Computed values

WIr₃O₈ (Immm); DFT (r2SCAN) (remark: doubtful: the cell and its end members may not have kept one structure); mixing enthalpy with respect to P42/mnm IrO₂ and P42/mnm WO₂ -41.55 meV per atom